DFT results

crystal, space group, case, functional, remark, result
InAl3Ga3P4Sb3, Cm, -, DFT (PBEsol), -, bulk modulus B0 65 GPa
In3GaN2As2, Cm, +0.5% biaxial strain in the (010) plane, GAM, without LO-TO splitting, top zone-centre optical mode 459 cm⁻¹
Ca2LaTaO6, R-3, at p = 20 GPa, OFR2, -, volume per atom 13 Å³ per atom
MgAl2GeN4, I-42m, +3% biaxial strain in the (100) plane, hybrid DFT (HSE06), -, calculated minimum direct band gap 4.313 eV